Simulation summary

crystal & space group & method & result \\
\hline
Ti$_{2}$Mn$_{3}$PtC & No. 123 & r²SCAN & transport spin polarisation P$_{t}$ -2 %; lowest intraband plasma frequency over all polarization directions 3.00 eV; largest principal plasma frequency 4.58 eV; resistivity–mean free path product 10.9 10⁻¹⁶ Ω m²; best-axis resistivity scaling figure of merit ρ$_{0}$ × λ 8.9 10⁻¹⁶ Ω m²; resistivity times electron mean free path along the axis where the product is largest 19.2 10⁻¹⁶ Ω m² \\
CsCl-type RhY & - & GGA-PBEsol & phonon-limited resistivity along the most conductive direction at 300 K 7.07 μΩ·cm; maximum-to-minimum directional resistivity ratio 1.00; phonon contribution to the electrical resistivity at 77 K (Ziman formula) 1.36 μΩ·cm; temperature coefficient of the phonon-limited resistivity at 300 K 0.349 % per K; τ$_{Drude}$(300 K) 35.9 fs; plasma frequency (PBEsol) 4.39 eV \\